Calculated properties

| compound | symmetry | case | functional | remark | ΔEf [eV] |
|---|---|---|---|---|---|
| Ge2SiC | P-4m2 | neutral Ge-on-Si antisite, 32-atom cell, from the pure elements | DFT (PBE) | doubtful: it includes the strain energy of another functional's geometry | 0.21 |
| Ge3Si | P3m1 | neutral V_Ge center (site 6 of 6), Ge-rich limit, 32-atom supercell | DFT (PBEsol) | doubtful | 2.18 |
| InAlPSb | Pmm2 | neutral P_Al center, relative to the pure elements, supercell of 32 atoms | DFT (PBE) | doubtful | 1.87 |
| IrCuAl4 | I422 | neutral Cu_Ir center, relative to the pure elements, supercell of 24 atoms | DFT (PBEsol) | - | 1.60 |
| MnSbS3 | R-3 | neutral S_Sb center, relative to the pure elements, supercell of 30 atoms | DFT (PBEsol) | doubtful: it includes the strain energy of another functional's geometry | 1.20 |
| Ti2SiGe | Pmmm | neutral V_Ge center, relative to the pure elements, supercell of 32 atoms | MACE-MPA-0 (machine-learned potential) | - | 1.80 |
| hafnium dioxide (HfO2) | Pbca | neutral V_Hf center, O-rich limit, 24-atom supercell | DFT (PBE) | doubtful | 6.32 |
| InAlSb2 | P3m1 | neutral Al_In center (site 1 of 3), relative to the pure elements, supercell of 36 atoms | DFT (PBE) | doubtful: it includes the strain energy of another functional's geometry | -0.36 |